Calculated properties

cassiterite (O₂Sn), osmium-for-tin substitution, net spin 0 μB at charge +2 and 1 μB at charge +1, in a metastable form at charge +1; HISS + one-dimensional multiphonon theory with HSE06 coupling (remark: a lower electronic state was found; other routes probably dominate; depends on where the coupling is taken; such values missed their lab check badly, and real capture can be far faster); direct multiphonon-emission cross section for conduction-band electron capture at room temperature, q = +2: 7.4e-24 cm²
α-quartz O₂Si, phosphorus–oxygen complex (P_Si–Oᵢ), net spin 0 μB at charge +1 and 1 μB at charge 0, in a metastable form at charge 0; r2SCAN (remark: one vibration describes it poorly; from an extrapolated curve; such values missed their lab check); S (q = +1, from the q = 0 geometry): 56; S (q = 0, from the q = +1 geometry): 120
amorphous In-Zn oxide (In:Zn = 1:2), In atom (bonded to 6 O at 2.11 to 2.40 Å), defect-free, quenched sample 4; r2SCAN with semicore states (remark: such values missed their lab check, which had only other elements; a learned potential made the glass); ¹¹⁵In quadrupolar coupling constant C_Q: -199 MHz
an adlayer of NH on Al/Cu-terminated η2-CuAl(001) (axes b < c < a), 1.23 nm² cell; r2SCAN+rVV10//rev-vdW-DF2 (remark: not checked against measurements); mean energy of formation per adsorbate from NH₃(g) and H₂(g) at 0.8 per nm²: -0.33 eV
m-ZrO₂(-111), clean surface, ligand transfer O* + TiF4 → O-TiF3* + F*, which hands F to a top Zr atom (originally bonded to 6 O), 1.33 nm² cell; RPBE//r2SCAN+rVV10 (remark: not checked against measurements; the ligand ends on another atom); reaction energy relative to the separated reactants, at the most favorable site found: -1.19 eV
AlN(10-10), with one NH2 on each top Al and one H on each top N, surface N atom (bonded to H and Al, and to Si of the adsorbate; accepting 2 H bonds from N, donating an H bond to N; level with the adsorbate-free surface's top heavy atom) beside the adsorbed product of the step N-H* + SiH(NMe2)3 → N-SiH(NMe2)2* + HNMe2, coverage 1.08 per nm²; PBEsol ΔSCF on r2SCAN+rVV10 geometries (remark: its lab check passed, but had no case like this; the product may have lower forms); N 1s BE (vs. E_vac of the adsorbate-free surface, one-point calibration to experiment): 401.23 eV; EB(N 1s) − EB(substrate N 1s): 0.29 eV
alpha-GaN, magnesium–zinc complex (Mg_Ga–Zn_Ga), charge 0, spin 1, about Cs symmetry, nucleus: Ga with 4 N at 1.93 to 1.95 Å, 3.76 Å from the atom with the most spin, mean of 2 alike; HSE06 (remark: probably depends on the cell's size; the isotropic part lacks core polarization); ⁶⁹Ga principal hyperfine coupling constant (smallest in magnitude): -26.8 MHz; middle principal value of A(⁶⁹Ga) by magnitude: -29.1 MHz; gallium-69 hyperfine parameter along the principal axis of strongest coupling: -29.9 MHz
a free-standing (-111) film of 6 cation layers cut from monoclinic (P21/c) HfO2, with 2 H2O taken up on each face, doped with 1 Al for Hf and 1 interstitial H per 44 Å² cell, dopants in the second cation layer; r2SCAN+rVV10 (remark: not checked against measurements; sensitive to the arrangement of H; the k-mesh can miss a band edge); ionisation energy at the face closer to the dopants: 6.41 eV; IP (far surface): 6.54 eV; depth of the conduction band minimum below the vacuum level of the face near the dopants: 1.79 eV; electron affinity (EA) at the face farther from the dopants: 1.92 eV; computed VBM–CBM gap (counting any surface states): 4.62 eV
amorphous In-Ga mixed oxide with a molar In-to-Ga ratio of 3:1, 108 O atoms, defect-free, quenched sample 5; LAK on r2SCAN geometries (remark: such values missed their lab check; a learned potential made the glass); mean absolute ¹⁷O NQCC (C_Q) over all O nuclei: 2.94 MHz; mean oxygen-17 quadrupolar coupling magnitude C_Q for the 41 atoms with 3 metal nearest neighbours: 4.21 MHz; mean oxygen-17 quadrupolar coupling magnitude C_Q for the 66 atoms with 4 metal nearest neighbours: 2.18 MHz
a-InGaZnO (In:Ga:Zn = 1:3:2), Ga atom (bonded to 4 O; 3.38 Å from the defect) at an O vacancy with one H 2.6 Å away (charge -1; as H on metal; the missing O was bonded to 1 Ga and 3 Zn; the metals nearest to the vacant site are Ga at 1.5 Å, Zn at 1.7 Å, Zn at 1.8 Å, Zn at 3.0 Å and Ga at 3.3 Å); LAK on r2SCAN geometries (remark: such values missed their lab check; a learned potential made the glass; metals trap two of the electrons, and in HSE06 such forms are almost never as stable as charge +1); quadrupole interaction constant C_Q of the ⁷¹Ga nucleus: -22.5 MHz
Cu(acac)2 adsorbed on Al-terminated θ-CuAl2(001) precovered with 15.9 Al per nm², 1.83 nm² cell, acac: acetylacetonate; RPBE//rev-vdW-DF2 (remark: the same calculation in rev-vdW-DF2 missed its lab check on clean surfaces; a bond is so stretched that an adsorbate may be little more than its pieces; an adsorbed state may be short-lived; it may split as it lands; the surface itself rearranges; the clean surface was searched harder than the layer); weakening of adsorption relative to the clean surface (positive if weaker): -0.36 eV
a single Mn adatom on Rh(111) under 3% of biaxial tension; transition-state theory on RPBE with PBEsol's prefactor (remark: not checked against measurements); site-to-site jump frequency per path along the easiest direction at 25 °C: 1.4e+10 s⁻¹; site-to-site jump frequency per path along the easiest direction at 100 °C: 3.9e+10 s⁻¹
a-InGaZnO (In:Ga:Zn = 3:2:1), O atom (bonded to 1 In and 2 Ga; 2.40 Å from the defect) at an O vacancy holding one H (charge -1; as H on metal; the missing O was bonded to 1 In, 2 Ga and 1 Zn; nearest metals Ga at 1.8 Å, Ga at 2.2 Å, In at 2.5 Å, Ga at 3.0 Å and Zn at 3.2 Å); r2SCAN (remark: not checked against measurements; a learned potential made the glass; it may ionize in a larger cell; metals trap two of the electrons, and in HSE06 such forms are almost never as stable as charge +1; includes a lasting rearrangement of the glass; without the cell's charged background, about 0.2 eV higher per unit of positive charge; with the core hole its sign may differ); initial-state ΔBE(O 1s) vs. the O mean in the defect-free film: 0.40 eV; initial-state ΔBE(O 1s) vs. the same atom without the defect: 0.10 eV
MoBr₄ on Si-terminated tetragonal MoSi₂(112) with 8.1 preadsorbed Cl atoms per nm², 1.24 nm² cell; RPBE//rev-vdW-DF2 (remark: the layer has a lower arrangement that the search missed; may include a further rebuilding of the surface; a rough estimate, and no saddle); energy barrier for the molecule to penetrate the adlayer, relative to the gas phase: 2.71 eV
quartz-type GeO₂, titanium-for-germanium substitution, charge +1, spin 1/2, about C1 symmetry, nucleus: Ge with 4 O at 1.73 to 1.75 Å, 3.64 Å from the atom with the most spin; HSE06 (remark: a lower, rearranged state exists; the isotropic part lacks core polarization); ⁷³Ge Fermi contact hyperfine interaction: 1.06 MHz; ⁷³Ge anisotropic hf coupling A_aniso (A∥ = A_iso + 2A_aniso): -0.06 MHz
diffusion of Sb along the (11-22)[1-100] symmetric tilt GB in hcp Ru; r2SCAN (remark: this method missed its lab check); ΔE_seg (reference: most stable solute site in bulk Ru, negative = segregation favored): -0.53 eV
a-InGaZnO (In:Ga:Zn = 2:1:3), O atom (bonded to 1 Ga and 2 Zn; 3.88 Å from the defect) at an O vacancy holding two H (charge +2; as one H on metal and a hydroxyl; the missing O was bonded to 3 In and 1 Zn; nearest metals In at 2.1 Å, In at 2.1 Å, Zn at 2.5 Å, In at 2.6 Å and Zn at 3.2 Å); HSE06 on r2SCAN geometries (remark: such values missed their lab check; a learned potential made the glass); nuclear quadrupole coupling constant C_Q of ¹⁷O: 4.42 MHz
Rh(C2H4)2Cp + HBr → Rh(C₂H₄)₂Br + CpH (gas phase); transition-state theory with Eckart tunneling on r2SCAN-D4//ωB97X-D3(BJ) (remark: the same calculation in ωB97M-V missed its lab check on rates); log₁₀ of the second-order rate constant (cm³ molecule⁻¹ s⁻¹) in the infinite-pressure limit at 100 °C: -22.6; log₁₀ of the second-order rate constant (cm³ molecule⁻¹ s⁻¹) in the infinite-pressure limit at 200 °C: -20.7; log₁₀ of the second-order rate constant (cm³ molecule⁻¹ s⁻¹) in the infinite-pressure limit at 300 °C: -19.5; log₁₀ of the second-order rate constant (cm³ molecule⁻¹ s⁻¹) in the infinite-pressure limit at 400 °C: -18.6
La₂O₃ in non-crystalline form, reaction La-O + CH3OH → La-OCH3 + H-O of one molecule with one La-O bond, at one 2.36 Å bond picked for a low transition state, with the attacked La bonded to 6 O, and the leaving O to 4 La at angles of 98°, 102° and 103° to the bond, in the product; r2SCAN+rVV10 (remark: a learned potential made the glass; other bonds change too; the molecule falls apart with no barrier; the attacked bond doesn't fully break); La–O distance (attacked atom to leaving atom): 2.60 Å; r(La_attacked–O_molecule): 2.79 Å; d(O_molecule–H_transferred): 2.88 Å; O···H distance (leaving atom to transferred atom): 0.97 Å
4H-CSi (space group P6₃mc, no. 186), pair made of a scandium-for-silicon substitution and a vanadium-for-silicon substitution, on the quasi-cubic site of Si and the quasi-cubic site of Si, net spin 0 μB at charge 0 and 1 μB at charge -1, in a metastable form at charge 0; r2SCAN (remark: such values missed their lab check); emission FWHM at 0 K for electron capture in charge state 0: 0.39 eV; 0 K emission peak width (FWHM) for capture of a VBM hole by the -1 charge state: 0.39 eV
melt-quenched amorphous InGaZnO₄ (quench rate 270 K/ps), In atom (neighbours O at 2.08, 2.09, 2.12, 2.20 and 2.33 Å; nearest metal Zn at 2.94 Å; 7.58 Å from the defect) at an O vacancy holding one H (charge 0; as H on metal; the missing O was bonded to 2 In and 2 Zn; nearest metals Zn at 1.7 Å, Zn at 1.8 Å, Ga at 2.7 Å, In at 2.7 Å and Ga at 3.3 Å); r2SCAN (remark: not checked against measurements; a learned potential made the glass; it may ionize in a larger cell; this method's Ga and In couplings were 30 to 70% too small in two measured radicals; the isotropic part lacks core polarization; this form is never the stable one in HSE06); Fermi contact term for ¹¹⁵In: 97.2 MHz; ¹¹⁵In hyperfine coupling tensor principal component (smallest in magnitude): 96.1 MHz; principal value of A(¹¹⁵In) with the second-largest magnitude: 96.3 MHz; ¹¹⁵In hyperfine coupling tensor principal component (largest in magnitude): 99.1 MHz
HfO₂ (space group Pca2₁, no. 29), scandium–hydrogen complex (Sc_Hf–Hᵢ), charge -1, spin 1/2, about C1 symmetry, nucleus: O with 1 H at 1.03 Å, 1 Sc at 2.14 Å and 2 Hf at 2.18 to 2.30 Å, 1.03 Å from the atom with the most spin; DD-PBE0 on HSE06 geometries (remark: this charge is never the stable one; the electron may be partly the host's own); ¹⁷O isotropic hyperfine coupling constant: -94.4 MHz; ¹⁷O anisotropic hfi parameter (A∥ − a)/2: -15.5 MHz; e²qQ/h for ¹⁷O: -5.70 MHz; N↑ − N↓ in the atom's Voronoi cell: 0.093 electrons
a shorted capacitor of polar (Pca21) Hf0.5Zr0.5O2 (111) between Rh(111) electrodes, 6 cation planes thick, ordered alloy, fcc Rh strained to fit the film, abrupt single-domain model, polarization counted from cubic fluorite, with 1/2 O added and 1/2 H added for each outermost cation at its top interface, polarized toward the top interface, at the interface that the polarization points toward; r2SCAN+rVV10 (remark: not checked against measurements); H(film)–Rh(electrode) contacts per unit interface area: 6.6 per nm²; smallest interatomic separation between film-side H and electrode-side Rh: 1.79 Å; mean contact distance d(H_film–Rh_electrode): 1.81 Å; O(film)–Rh(electrode) contacts per unit interface area: 13.3 per nm²; smallest interatomic separation between film-side O and electrode-side Rh: 2.00 Å; mean contact distance d(O_film–Rh_electrode): 2.11 Å
Sc-doped InSb (F-43m, 4.5×10²⁰ cm⁻³, 3.12% of In sites substituted), periodic array of neutral dopants, at the undoped r2SCAN+rVV10 lattice, no spin-orbit coupling; HSE06 on r2SCAN geometries (remark: not checked against measurements); first moment of the second-lowest Sc d-derived conduction-band level, measured from the VBM: 2.00 eV; second-lowest Sc d resonant band minimum in the conduction band relative to the VBM: 2.00 eV; E_top(second-lowest Sc d level, in CB) − E_VBM: 2.00 eV; fractional occupation of the second-lowest Sc d level in the CB: 0.0 %; Sc weight of the second-lowest Sc d level in the CB: 27 %